DFT results

Task: estimate the r2SCAN+rVV10 with HSE06 band edges result for orthorhombic ZrSi(010) on an orthorhombic Ag2O3(010) substrate (remark: this method failed a lab check: a barrier's change between two metals on one substrate).
Answer: φBn 0.18 eV and φBp 1.52 eV

Task: estimate the r2SCAN+rVV10 with HSE06 band edges result for 1L-MoS2/Td-MoTe2 (remark: this method failed a lab check: a barrier's change between two contacts, against spectra).
Answer: φBn 0.618 eV and φBp 1.46 eV